SiH2Cl2/GaAs(110), clean surface (intact molecule, surface coverage 0.74 nm^-2) was studied in rev-vdW-DF2//r2SCAN+rVV10 (remark: the same calculation in r2SCAN+rVV10 missed its lab check; at best metastable, as a reacted form is lower in r2SCAN+rVV10), where its adsorption energy (negative if bound) equals -0.43 eV.
An In atom (neighbours O at 2.03, 2.11, 2.15, 2.20 and 2.31 Å; H at 2.35 Å; nearest metal Zn at 2.85 Å; 2.35 Å from the defect) at interstitial H (charge 0; as H on metal; nearest metals Zn at 1.8 Å, Zn at 2.0 Å, In at 2.3 Å, In at 3.0 Å and Zn at 3.1 Å) in amorphous InZnO_x (In/Zn = 1/3) was studied in LAK on r2SCAN geometries (remark: a learned potential made the glass; the structure isn't a minimum in HSE06; the isotropic part lacks core polarization; this form is never the stable one in HSE06), where its isotropic ¹¹⁵In hyperfine coupling equals -84.0 MHz, its principal ¹¹⁵In hyperfine value (smallest in size) equals -77.0 MHz, its principal ¹¹⁵In hyperfine value (middle in size) equals -85.0 MHz and its principal ¹¹⁵In hyperfine value (largest in size) equals -89.0 MHz.
the stacking fault on (0 0 1) with displacement vector 1/4[1 1 0] in C54 TiSi2 (a shortest, c longest) was studied in PBEsol + Landauer transport (remark: the same calculation in r2SCAN missed its lab check on pure metals' clean boundaries), where its specific resistance equals 0.912 fΩ m², its mean electron reflection probability equals 32.8 % and its Landauer conductance per area equals 0.3601 ×10¹⁵ S/m².
Within rev-vdW-DF2, a 5-atom Cu cluster on α-cristobalite SiO2(101) with 4.9 F per nm² (lowest form found, unreacted with the surface) (remark: the same calculation in r2SCAN+rVV10 missed its lab check; the program warned about an electronic state) is found to have a binding energy per atom against isolated adatoms (positive if bound) of 1.62 eV, an energy to detach one atom as an isolated adatom of 1.93 eV, an energy per atom relative to the bulk metal of 1.83 eV, a binding energy per atom against free atoms (positive if bound) of 1.77 eV and an energy to split into adsorbed clusters of 3 and 2 atoms of 2.12 eV.
Within RPBE-D3//r2SCAN+rVV10, hydroxylated wurtzite ZnO(0001) (5.6 bridging OH per nm²) with adsorbed CF2 (intact molecule, surface coverage 0.92 nm^-2) (remark: not checked against measurements; the slab has an unscreened polarization field; at best metastable, as a reacted form is lower in r2SCAN+rVV10; a bond of the surface opens) is found to have an adsorption energy (negative if bound) of -1.64 eV.
an adsorbed La atom on Si-terminated LaSi2(101) (ThSi2 type) (ideal truncation of the bulk crystal) was studied in PBEsol + transition-state theory with r2SCAN vibrations (remark: the same calculation in r2SCAN missed its lab check on pure metals' adatoms; its lowest form is Si vacancy plus Si adatom plus La adatom; a lower path may exist; a lower form of the defect may exist; another, rearranged cut of this plane is lower; this ideal face wouldn't be stable in equilibrium), where its log10 of the defect's own diffusion coefficient in cm²/s at 300 °C (along [010]) equals -19.1, its log10 of the surface mass-transport diffusivity δD in cm³/s at 100 °C (along [010], stoichiometric crystal) equals -38.5, its log10 of the surface mass-transport diffusivity δD in cm³/s at 300 °C (along [010], stoichiometric crystal) equals -28.7 and its log10 of the surface mass-transport diffusivity δD in cm³/s at 400 °C (along [010], stoichiometric crystal) equals -25.9.
Within DFT (r2SCAN), a Zn atom (bonded to 4 O; 3.39 Å from the defect) at interstitial H (charge -1; as a hydroxyl; nearest metals In at 2.3 Å, Zn at 2.4 Å, Zn at 2.5 Å, Zn at 2.5 Å and Zn at 2.6 Å) in amorphous InZnO_x (In/Zn = 1/5) (remark: such values missed their lab check; a learned potential made the glass; metals trap two of the electrons, and in HSE06 such forms are almost never as stable as charge +1; the sign means little, as η is near 1) is found to have a quadrupole coupling C_Q of ⁶⁷Zn of 24.1 MHz and a field-gradient asymmetry η of 0.96.
Glide on (10-10) with slip vector 1/3[-12-10] in gallium mononitride (GaN) in P6_3mc, No. 186 (slip plane between atomic planes 1.84 Å apart, p = 10×10²⁰ cm⁻³) was studied in PBEsol on r2SCAN geometries (remark: not checked against measurements), where its unstable stacking fault energy (relaxed only along the normal) equals 2327 mJ/m².
Within rev-vdW-DF2 on r2SCAN+rVV10 geometries, one He atom in hydrogenated amorphous silicon carbonitride (SiCN:H) with 39% H (modelled as Si36N22C28H54) (remark: not checked against measurements; the glass is a bond-switching model) is found to have a barrier to permeation (highest point of the easiest path through the glass, relative to the free gas, median over 5 cells) of 0.13 eV and a barrier to diffusion (highest point of the easiest path through the glass, relative to the lowest site, median over 5 cells) of 0.17 eV.
Within r2SCAN+rVV10, a w-ZnO(0001) capacitor (Pt(111) electrodes, shorted, V = 0) (tFE = 8 cation layers, Pt (FCC) strained to match the FE, single domain, abrupt metal/FE interfaces) (remark: this method missed its lab check; carriers spilled into the film in r2SCAN+rVV10, so barriers and fields reflect a pinned band edge, not the interface; includes any change in the interface's bonding) is found to have a change in the electron barrier on polarization switching (pointing away from the electrode minus toward it) of -0.63 eV, a change in the electron barrier on polarization switching (pointing away from the electrode minus toward it, scaled to a thick film) of -0.61 eV and an effective screening length of -0.032 Å.
The reaction [C2H6N]* + MoCp2H2 → H* + [C2H6N]MoH(C5H5)2 (MoCp2H2 = bis(cyclopentadienyl)dihydridomolybdenum) at a full inhibitor layer of bis(dimethylamino)dimethylsilane (bound by SiMe2(NMe2)2 → SiC4H12N* + C2H6N*; 1.1 per nm²) on clean (100)-oriented TiN surface (1.78 nm² of surface per supercell) was studied in optB88-vdW//r2SCAN+rVV10 (remark: not checked against measurements; from a constrained structure, not a true saddle; the true top may be higher), where its transition-state energy (relative to the separated reactants) equals 2.07 eV.
Within ωB97M-V//ωB97X-D3(BJ), the reaction TeF5⁺(g) → TeF4(g) + F⁺(g) (remark: not checked against measurements) is found to have a dissociation energy at 0 K of 8.35 eV.
Within DFT (PBEsol), the band of the Si-Si stretch of SiH bonded to two Cl and Si (mixed with the motion of the slab's own bonds; symmetric Si-Cl stretch of Cl bonded to Si; one mode per cell) at the reacting site after the step SiH2Cl2(g) → SiHCl2* + H* (at the two atoms of one dimer (bare Si and bare Si)) on silicon (001) (clean, 2x1 reconstruction) (computational cell 2.4 nm² in area) (remark: not checked against measurements; the product may have lower forms) is found to have an infrared intensity (per cell, field normal to the surface) of 4.9 km/mol.
H2 on Al/Ni-terminated NiAl(110) with 12.8 preadsorbed Al atoms/nm² (slab area 0.94 × 10⁻¹⁴ cm² per cell) was studied in r2SCAN+rVV10//rev-vdW-DF2 (remark: the same calculation in rev-vdW-DF2 missed its lab check on clean surfaces), where its adsorption energy (negative if bound) equals -0.04 eV and its change in adsorption energy from the clean surface (positive if weaker) equals 0.00 eV.
Ce-substituted rutile TiO2 (1 Ce_Ti per 8-f.u. cell) (stress-free, space group Cm, the ideal rutile cell's axes a ≤ b) was studied in DFT (PBEsol) (remark: not checked against measurements; functionals disagree on how polar it is; undoped rutile TiO2 comes out much too soft; includes local shifts around the defects), where its mean polar displacement of Ti along a equals 0.037 Å, its mean polar displacement of Ti along b equals 0.037 Å and its mean polar displacement of Ti along c equals 0.016 Å.
Within DFT (PBEsol), perovskite DyAlO3 (stress-free, space group Pnma, pseudocubic axes a ≤ b ≤ c, single domain at 0 K and fixed strain) (remark: not checked against measurements) is found to have a permittivity between fields of ±1 MV/cm (along c) of 16.9, a polarization induced by 1 MV/cm (along c) of 1.41 μC/cm² and an energy density stored at 1 MV/cm (along c) of 0.70 J/cm³.
the fourth transition state in the aqueous cleavage of the Si-N bond of Si(CH3)(NH2)2-NHSiH3 (a cluster model of SiCN) by H3PO4 (3 further explicit waters, etchant at 1 mol/L, associative path; at this point: 2 H transfers) was studied in ωB97M-V/SMD//B3LYP-D4, where its Si-N Wiberg bond order (bond to the leaving group) equals 0.42, its intrinsic atomic orbital charge on the central Si equals 1.68 e and its intrinsic atomic orbital charge on the leaving N equals -0.93 e.
Within PBE0-D3(BJ)//ωB97X-D3(BJ), gaseous CF2=CFCH=CH2 (name: 1,1,2-trifluoro-1,3-butadiene) (remark: not checked against measurements) is found to have an anion vertical detachment energy of 1.19 eV.
An H atom (neighbours In at 1.90 Å (which has 5 O), In at 1.98 Å (4 O); nearest O at 2.52 and 2.56 Å) at interstitial H (charge -1; as H on metal; nearest metals In at 1.9 Å, In at 2.0 Å, Ga at 3.2 Å, Ga at 3.3 Å and In at 3.3 Å) in amorphous In-Ga-Zn oxide (In:Ga:Zn = 2:1:1) was studied in DFT (r2SCAN) (remark: such values missed their lab check, which had only other elements; a learned potential made the glass; usually not the lowest form at this charge; the sign means little, as η is near 1), where its quadrupole coupling C_Q of ²H equals 0.030 MHz and its field-gradient asymmetry η equals 0.99.
An O atom (bonded to 2 In, 1 Ga and 1 Zn at 2.12 to 2.19 Å) in amorphous InGaZnO4 (cooled at 3 K/ps) (defect-free, quenched sample 8) was studied in HSE06 on r2SCAN geometries (remark: such values missed their lab check; a learned potential made the glass), where its quadrupole coupling C_Q of ¹⁷O equals -2.23 MHz.
Within r2SCAN+rVV10, one Ti adatom on free-standing monolayer 1T-PtSe2 with one Pt vacancy (remark: not checked against measurements; may not be converged; the atom pulls one of the sheet's from its place; from below, a trap on the path costs more to leave) is found to have a barrier to pass through the sheet from where it lands (from above) of 5.37 eV and a barrier to pass through the sheet from where it lands (from below) of 0.33 eV.
Within r2SCAN+rVV10, Ni_4/ML-WS2 (ML = monolayer) (most stable three-dimensional or standing geometry) is found to have a shortest Ni-Ni distance within the cluster of 2.34 Å, a shortest distance to a surface S atom of 2.11 Å, a net Bader charge on the cluster of 0.88 e, a net Hirshfeld spin moment on the cluster of 0.5 μB and an adhesion energy against the free cluster frozen in this shape (positive if bound) of 5.96 eV.
Within r2SCAN ΔSCF on r2SCAN+rVV10 geometries, a C atom (in C4H12N2Ti; bonded to 3 H and N; one of 4 alike) of the adsorbed product of the step O-H* + O-Ti(NMe2)3* → (O)2Ti(NMe2)2* + HNMe2 (earlier: Ti(NMe2)4 binds at O-H and loses NMe2 as HNMe2) on hydroxyl-covered anatase TiO2(001) with a terminal OH density of 4.7 × 10¹⁴ cm⁻² (surface coverage 0.78 nm⁻²) (remark: not checked against measurements; the real surface's full reconstruction is left out; the product may have lower forms) is found to have a core-level C 1s binding-energy shift (relative to C bonded to 3 H and N in gaseous Ti(NMe2)4) of 0.09 eV, an initial-state part of the C 1s shift (relative to C bonded to 3 H and N in gaseous Ti(NMe2)4) of 1.09 eV and a final-state (screening) part of the C 1s shift (relative to C bonded to 3 H and N in gaseous Ti(NMe2)4) of -1.00 eV.
Within PBE0-D3(BJ)/SMD//B3LYP-D4 with 12 explicit outer waters, the aqueous half-reaction [Pd(OH)2(H2O)4]²⁺ + 2 e⁻ ⇌ [Pd(OH)2(H2O)2] + 2 H2O (remark: the method's mean absolute error on like measurements is 0.19 V; a structure keeps a stray imaginary mode) is found to have a standard reduction potential vs SHE of 1.48 V.
Within HSE06 on r2SCAN geometries, an In atom (neighbours O at 2.11, 2.18, 2.19, 2.19, 2.28 and 2.52 Å; nearest metal Zn at 3.03 Å; 4.16 Å from the defect) at interstitial H (charge 0; as H on metal; nearest metals Zn at 1.7 Å, In at 2.2 Å, Zn at 2.6 Å, Ga at 3.0 Å and Ga at 3.2 Å) in amorphous 5:1:3 indium-gallium-zinc oxide (remark: a learned potential made the glass; the structure isn't a minimum in HSE06; this form is never the stable one in HSE06) is found to have a net s spin on the atom (in its PAW sphere) of -0.001 electrons, a net p spin on the atom (in its PAW sphere) of 0.001 electrons and a net d spin on the atom (in its PAW sphere) of 0.000 electrons.
Cu on Si's site in Si2ON2 in Cmc21 was studied in hybrid DFT (HSE06) (remark: less sure for a partly filled d or f shell; the host's gap may be too narrow; this method missed its lab check), where its transition level above valence band (+1/0) equals 0.57 eV, its transition level below conduction band (+1/0) equals 6.02 eV, its transition level above valence band (0/-1) equals 1.14 eV, its transition level below conduction band (0/-1) equals 5.46 eV, its transition level above valence band (-1/-2) equals 2.61 eV and its transition level below conduction band (-1/-2) equals 3.99 eV.
thermal ALD of TiSi on Si-terminated TiSi(210) (axes b < c < a) from TiBr4, then Si2Cl6, then H2 (doses: 10 Pa for 2 s then 100 Pa for 10 s then 100 Pa for 10 s, with 5 s purges) was studied in a mean-field microkinetic model on RPBE//rev-vdW-DF2 (worse than guessing on published processes) (remark: this model missed its lab check; etching; that may be false, as this functional puts deposition too far uphill), where its net Si growth per cycle (400 °C) equals -0.34 atoms/nm² and its net Ti growth per cycle (400 °C) equals -0.34 atoms/nm².
Within DFT (r2SCAN), an isolated [110] nanowire with a diameter of 1.24 nm, made of tantalum monophosphide (TaP) in I4_1md, No. 109 (36 atoms/cell, cell formula Ta18P18) (remark: not checked against measurements; partly reconstructed from the ideal cut) is found to have an excess energy over the bulk crystal (0 K) of 0.631 eV/atom and an excess energy per nominal surface area (0 K) of 1.99 J/m².
Co(CH2CHCH2)(CO)3 on Co/Si-terminated CoSi2(110) was studied in rev-vdW-DF2 (remark: this method missed its lab check on binding energies), where its harmonic free energy of adsorption at 10 Pa (200 °C) equals 0.78 eV, its harmonic free energy of adsorption at 10 Pa (300 °C) equals 1.04 eV and its harmonic free energy of adsorption at 10 Pa (400 °C) equals 1.30 eV.
Within DFT (r2SCAN), the (10-14) twin boundary in WC-type WC is found to have a shortest C-C distance of 1.47 Å, a shortest C-W distance of 2.07 Å and a shortest W-W distance of 2.58 Å.
the aqueous oxidation of the Si-Si bond of SiHF-Si on an edge of a ten-atom cage cut from silicon and capped with H, as on a (100) face (a cluster model of silicon) by H2O2 (3 further explicit waters, etchant at 1 mol/L, multistep oxidation) was studied in ωB97M-V/SMD//B3LYP-D4 (remark: this method missed its lab check), where its Gibbs energy barrier at 25 °C (largest rise from the reactants or any minimum reached first) equals 87.9 kJ/mol, its log10 of the Eyring rate per bond in s⁻¹ (25 °C, 1 mol/L of etchant) equals -2.6 and its log10 of the second-order Eyring rate constant per bond in L mol⁻¹ s⁻¹ (25 °C, dilute limit) equals -2.6.
The reaction Ru(tmm)(CO)3 → C7H5O3Ru* + H* (by C-H scission; Ru(tmm)(CO)3 = tricarbonyl(trimethylenemethane)ruthenium) at a full inhibitor layer of acetic acid (bound by AcOH → C2H3O2* + ½ H2; 7.6 per nm²), less one molecule per cell, on clean ruthenium (0001) surface (1.57 nm² of surface per supercell) was studied in r2SCAN+rVV10 (remark: not checked against measurements), where its transition-state energy (relative to the separated reactants) equals 1.52 eV, its activation barrier (from the adsorbed state) equals 1.99 eV, its shift of the transition-state energy by the inhibitor (inhibited less uninhibited surface, each at its best site) equals 5.15 eV and its reaction energy (from the separated reactants to the adsorbed products) equals 1.07 eV.